DFT results

H/Si(111) at a coverage of one H on every top-layer Si atom, etch step (*Si)SiH2(OH) + H2O(g) → *SiH + SiH2(OH)2(g) (H2O breaking the last Si-Si back bond), 1.15 nm² cell by HSE06-D3(BJ)//r2SCAN+rVV10 (remark: not checked against measurements) -> reactant adsorption energy (negative if bound) -0.37 eV, reaction energy from separated reactants to separated products -0.56 eV, ΔE (separated reactants → adsorbed products) -0.80 eV, desorption energy E_des of the volatile product 0.24 eV
(101) face of low cristobalite (SiO2) bearing 4.9 F atoms per nm², etch step (*O)3SiF + ClF3(g) → (*O)2SiF2 + *OClF2 (ClF3 breaking the Si-O back bond), 1.63 nm² cell by HSE06-D3(BJ)//r2SCAN+rVV10 with a CCSD(T) cluster correction (remark: not checked against measurements) -> reactant adsorption energy (negative if bound) -0.22 eV